## Al₃Cu₃Ru (No. 160)
PET-MAD-S 1.6 (machine-learned potential) results
remark: without LO-TO splitting
highest Γ-point phonon frequency: 379 cm⁻¹

## Ag₂AlCl₆Na (No. 225)
MS-B86bl results
atomic volume: 25.1 A^3/atom

## FePdS₂ (No. 187), -1% uniaxial strain along [0001]
r²SCAN results
density of electronic states g(E) within roughly 0.2 eV on either side of the Fermi level: 0.532 states/eV per atom
Fermi velocity averaged over the Fermi surface: 3.922 10⁵ m/s
DOS spin polarization near E_F: 30.30 %
largest atomic spin magnetic moment: 2.569 μ_B

## Sc5IrIn4 (P4/mmm)
PET-OMat-S (machine-learned potential) results
atomic volume: 21.4 A^3/atom

## ThSi2-type Si₂Y (No. 141)
GGA-PBEsol results
K_0: 94 GPa

## AlNbNi₄ (No. 216)
r²SCAN results
atomic volume: 12.2 A^3/atom

## NNi₃ (No. 182), -1% uniaxial strain along [11-20]
r²SCAN results
unit-cell parameter c: 4.261 Å
mass density: 8.210 g/cc
average nearest-neighbour interatomic distance: 1.864 Å
shortest Ni nearest-neighbour distance: 1.863 Å
longest Ni–neighbour distance in the first coordination sphere: 1.870 Å
mean lateral strain ε_lat: 0.362 %
measured: unstrained NNi3 (hexagonal, P6322): a = 4.616, c = 4.298 Å, density 7.66 g/cm³

## W2RuCo5 (Amm2), +1.5% uniaxial strain along [010]
r²SCAN results
lattice parameter a: 4.097 Å
lattice parameter b: 5.222 Å
unit-cell parameter c: 8.869 Å
mass density: 13.36 g/cc
average nearest-neighbour interatomic distance: 2.501 Å
shortest W nearest-neighbour distance: 2.499 Å

## AlInSi₂Te₆ (No. 149)
LMBJ results
electron band mass: 0.33 m0

## Cd₅S₅SnTe (No. 156)
r²SCAN results
remark: doubtful: the gap is so narrow that the bands may be inverted
electron band mass: 0.12 m0

## GeIn₂SnSr₃ (No. 44)
r²SCAN results
atomic volume: 32.5 A^3/atom

## C₆N₆S₃ (No. 4), at 2 GPa
r2SCAN+D3(BJ) results
electron band mass: 1.19 m0